Simulation summary

When an isolated pair of neutral Li and I atoms (lowest electronic state found, head-on collision, by centre-of-mass energy) is calculated with scalar-relativistic CCSD(T) (remark: not checked against measurements), the distance of closest approach r0 at E = 1 eV is 1.632 Å, the distance of closest approach r0 at E = 3 eV is 1.542 Å, the distance of closest approach r0 at E = 10 eV is 1.344 Å, the distance of closest approach r0 at E = 30 eV is 1.068 Å, the distance of closest approach r0 at E = 100 eV is 0.772 Å and the distance of closest approach r0 at E = 300 eV is 0.548 Å. When a free-standing ZrO2 slab (parent phase: polar orthorhombic Pca21, orientation: (101), cation layers: 8) (ε_biaxial = +3%, bare slab, polar axis ∥ [001]) is calculated with r2SCAN+rVV10 (remark: not checked against measurements; it may have no barrier to the lower form; only metastable), the mean Bader charge of the cations in cation layer 7 from the face the polarization points toward is 2.64 e and the mean Bader charge of the cations in cation layer 8 from the face the polarization points toward is 2.59 e. When the asymmetric 61.9° grain boundary (1 -5 5)/(-7 -1 1) (Σ17) in fluorite PtAl2 is calculated with RPBE (remark: not checked against measurements; may depend on the cell's size), the specific grain boundary energy is 0.69 J m-2. We ran LAK with a full core hole on r2SCAN geometries on an O atom (neighbours Ga at 1.86 Å (which has 5 O), Ga at 1.89 Å (4 O), Ga at 1.91 Å (5 O); 2.31 Å from the defect) at an O vacancy (charge +2; the missing O was bonded to 4 Ga; nearest metals Ga at 1.9 Å, Ga at 2.1 Å, Ga at 2.4 Å, Ga at 2.6 Å and Ga at 3.1 Å) in Ga2O3 in the amorphous phase (remark: such values missed their lab check; a learned potential made the glass) and found that its shift in the O K-edge absorption threshold with respect to the same atom without the defect is 0.36 eV and its centre-of-gravity shift of the O K-edge absorption spectrum with respect to the same atom in the defect-free cell is 0.29 eV. We ran r2SCAN+rVV10 on a free-standing (111) film of 5 cation layers cut from polar orthorhombic (Pca21) HfO2 (polar axis c, with 3 HCl taken up on each face per 45 Å² cell) (remark: not checked against measurements) and found that its average bond length of 4-fold coordinated O at the negative polar surface is 2.20 Å, its mean Bader charge on O atoms coordinated to 4 cations on the negatively poled surface is -1.33 e, its d_avg(OH–cation) for 2-fold coordination at the negative polar surface is 2.09 Å, its average Bader charge qB of OH bridging 2 cations on the negatively polarised face is -0.67 e, its average cation–H2O bond length for 1-fold coordinated H2O on the negative polar surface is 2.18 Å and its average QTAIM charge of H2O with 1 cation neighbor at the surface with negative polarization charge is 0.02 e. When ion-pair production in the gas phase (e + IrOF4 → IrOF3⁺ + F⁻ + e) is calculated with B2GP-PLYP-D3(BJ)//ωB97X-D3(BJ) (remark: not checked against measurements), the thermochemical threshold at 0 K is 10.71 eV. We ran DFT (r2SCAN) on Ni2ZrSn [Fm-3m] (r2SCAN structure) and found that its ρλ at constant λ is 13.7 ×10⁻¹⁶ Ω m². When MoO2Cl2 adsorbed on a full inhibitor layer of 1,3-dimethylimidazol-2-ylidene (bound by IMe → C5H7N2* + ½ H2; 3.4 per nm²) on bare TiN(100) surface (1.78 nm² supercell) is calculated with optB88-vdW//r2SCAN+rVV10 (remark: not checked against measurements; its electronic state is in doubt), the molecular E_ads, negative for exothermic adsorption is -3.22 eV. When a Ga atom (bonded to 5 O; 3.41 Å from the defect) at an O vacancy (charge 0; the missing O was bonded to 2 In and 2 Ga; nearest metals Ga at 1.5 Å, Ga at 1.7 Å, In at 2.3 Å, In at 2.4 Å and Ga at 3.4 Å) in amorphous oxide with a metal composition of In:Ga:Zn = 4:1:1 is calculated with DFT (r2SCAN) (remark: such values missed their lab check; a learned potential made the glass; the structure isn't a minimum in HSE06), the ⁷¹Ga quadrupole coupling constant (C_Q) is 24.6 MHz and the asymmetry parameter η of the electric field gradient tensor is 0.51. When an O atom (bonded to 3 In and 1 Zn at 2.05 to 2.22 Å) in amorphous InGaZnO4 (cooled at 270 K/ps) (defect-free, quenched sample 4) is calculated with DFT (r2SCAN) (remark: such values missed their lab check; a learned potential made the glass), the ¹⁷O quadrupolar coupling constant C_Q is 1.66 MHz and the asymmetry parameter η of the electric field gradient tensor is 0.68. We ran r2SCAN+rVV10 on the reaction O-H* + Ru(EtCp)2 → O-Ru(EtCp)* + EtCpH (Ru(EtCp)2 = bis(ethylcyclopentadienyl)ruthenium) at a full inhibitor layer of butylphosphonic acid (bound by BuPO3H2 + OH* → PC4H10O3* + H2O; 4.7 per nm²), less one molecule per cell, on amorphous Ta2O5 with 4.7 OH per nm² (1.27 nm² cell) (remark: not checked against measurements; one patch of a glass that a learned potential made; the reference layer relaxed to a lower form; the slab has a lower form) and found that its energy of the adsorbed products relative to the separated reactants is 1.57 eV. When a substitutional gallium atom next to interstitial sodium in silicon (Si) (charge 0, atom: Ga with 4 Si at 2.33 to 2.48 Å and 1 Na at 2.50 Å, part of the defect) is calculated with HSE06 ΔSCF on r2SCAN geometries (remark: such values missed their lab check, which had only other elements; one k-point can split like atoms by about 0.3 eV), the Ga 2p core-level binding energy shift relative to substitutional Ga on the Si site in charge state -1 is 0.59 eV. We ran scalar-relativistic CCSD(T) on the Ar–Ar pair (neutral atoms, isolated) (lowest-energy state found, with respect to the isolated atoms) (remark: the same calculation in r2SCAN missed its lab check on noble gases' repulsion below 80 eV) and found that its interaction energy at a separation of 2 Å is 4.528 eV, its interaction energy at a separation of 2.2 Å is 2.281 eV, its interaction energy at a separation of 2.4 Å is 1.111 eV, its interaction energy at a separation of 2.6 Å is 0.519 eV, its interaction energy at a separation of 2.8 Å is 0.228 eV and its interaction energy at a separation of 3 Å is 0.090 eV. When CC(CF3)O* on Ir(211) is calculated with rev-vdW-DF2 (remark: this method missed its lab check), the formation energy ΔEf with respect to gaseous CH4, H2O, HF and H2 is 4.63 eV. When gas-phase W(OH)⁺ production via e⁻ + W(OH)2 → W(OH)⁺ + OH + 2e⁻ is calculated with PBE0-D3(BJ)//ωB97X-D3(BJ) (remark: not checked against measurements; a ground state's spin is unsure), the thermochemical threshold at 0 K is 12.45 eV. We ran scalar-relativistic PBE0 on an isolated neutral Rb–Nb atom pair (for the lowest-energy unrestricted determinant found) (remark: unlike r2SCAN's) and found that its net number of unpaired electrons at 0.3 Å is 0.00.